[r²SCAN+rVV10] Yb2GeSe4 [P21/m, no. 11]: mean Bader basin volume (Yb) = 17.1 Å³, mean Bader basin volume (Ge) = 15.0 Å³, mean Bader basin volume (Se) = 31.1 Å³
[r2SCAN] Co2Zn [I4/mmm]: mean Bader basin volume (Co) = 11.6 Å³, mean Bader basin volume (Zn) = 11.9 Å³
[r2SCAN] Hf3CoTe [P21/m, no. 11]: mean Bader basin volume (Hf) = 17.2 Å³, mean Bader basin volume (Co) = 17.9 Å³, mean Bader basin volume (Te) = 31.3 Å³
[r2SCAN] La5InAl5 [P-6m2, no. 187]: mean Bader basin volume (La) = 26.5 Å³, mean Bader basin volume (In) = 43.2 Å³, mean Bader basin volume (Al) = 23.4 Å³
[r²SCAN+rVV10] LaSb3 [Pm-3m, no. 221]: mean Bader basin volume (La) = 22.2 Å³, mean Bader basin volume (Sb) = 29.7 Å³
[r²SCAN+rVV10] CsCl-type YSb: mean Bader basin volume (Y) = 17.4 Å³, mean Bader basin volume (Sb) = 36.8 Å³
[r²SCAN+U] Ni15Ti4O24 [P-3m1, no. 164]: mean Bader basin volume (Ni) = 8.3 Å³, mean Bader basin volume (Ti) = 8.3 Å³, mean Bader basin volume (O) = 11.5 Å³
[r2SCAN] Ba2Nb2TeO10 [Pbca, no. 61]: mean Bader basin volume (Ba) = 24.8 Å³, mean Bader basin volume (Nb) = 9.3 Å³, mean Bader basin volume (Te) = 8.5 Å³, mean Bader basin volume (O) = 14.9 Å³